Computed values

formula & space group & theory & avg. Bader vol. (Ti) [Å3] & avg. Bader vol. (Mn) [Å3] & avg. Bader vol. (Co) [Å3] & avg. Bader vol. (Si) [Å3] \\
\hline
TiMnCoSi & F-43m & r2SCAN meta-GGA & 8.6 & 11.7 & 12.5 & 13.0 \\